Computed values

Within r2SCAN, the recoil ejection of CuCl from the surface of initially bare Cu(100), then modified (added Cl: 1.0 per nm²) (kick along the outward normal to the group CuCl as a whole with ligands that it shared with its neighbours, which has 8 Cu-Cu and 3 Cl-Cu bonds to the surface and whose Cu lies 1.67 Å below the highest atom, 1.01 nm² cell at 0 K) is found to have a mean length of its Cu-Cu bonds to the surface (before the kick) of 2.53 Å, a mean length of its Cl-Cu bonds to the surface (before the kick) of 2.47 Å, a Cu-Cl bond length within the group (before the kick) of 2.46 Å, a total Bader charge of the group (before the kick) of -0.46 e, a Bader charge of the kicked Cu (before the kick) of 0.12 e and a mean Bader charge of the Cu bonded to it (before the kick) of 0.04 e.